crystal, case, functional, remark, result
N on O's site in amorphous In-Ga-Zn oxide (In:Ga:Zn = 1:4:1), "at an O site originally bonded to Ga at 1.87 Å, Ga at 2.10 Å, In at 2.18 Å", r2SCAN, "a learned potential made the glass; not checked against measurements, and a related check on crystals missed; one site in one model", "O vacancy filling energy relative to ½N2 (q = 0 empty, q = -1 filled, E_F at the CBM, negative if exothermic) 0.28 eV; O vacancy filling energy relative to ½N2 (q = +2 empty, q = -1 filled, E_F at the CBM, negative if exothermic) 1.12 eV"
N_O defect in a-In-Ga-Zn-O with a cation ratio of In:Ga:Zn = 2:1:3, "at an O site originally bonded to Ga at 1.86 Å, Zn at 1.99 Å, Zn at 2.07 Å, In at 2.24 Å", HSE06, "a learned potential made the glass; not checked against measurements, and a related check on crystals missed; one site in one model", "O vacancy filling energy relative to ½N2 (q = 0 empty, q = -1 filled, E_F at the CBM, negative if exothermic) 0.13 eV"